Computed values

Q: What does LAK on r2SCAN geometries give for an O atom (bonded to 1 In, 2 Ga and 1 Zn; 3.94 Å from the defect) at interstitial H (charge -1; as H on metal; nearest metals Ga at 1.9 Å, In at 1.9 Å, Ga at 3.2 Å, Ga at 3.2 Å and Ga at 3.4 Å) in amorphous InGaZnO4 (remark: such values missed their lab check; a learned potential made the glass; usually not the lowest form at this charge; includes a lasting rearrangement of the glass)?
A: The ¹⁷O quadrupole coupling constant (C_Q) is 2.91 MHz.